Calculated properties

Hf2TaNbSiGe (space group C2/c)
functional: PET-OMat-S (machine-learned potential)
transverse speed of sound in a polycrystal: 2.548 km/s
elastic Debye temperature: 322.1 K

Al2PAs (space group P21/m)
functional: PBEsol
transverse speed of sound in a polycrystal: 3.586 km/s
elastic Debye temperature: 421.7 K

Mg2Ba2Te3Se (space group Pm)
functional: SevenNet-l3i5 (machine-learned potential)
transverse speed of sound in a polycrystal: 1.627 km/s
elastic Debye temperature: 169.7 K

Zr2CaSO8 (space group Cmmm)
functional: PBEsol
transverse speed of sound in a polycrystal: 4.422 km/s
elastic Debye temperature: 654.3 K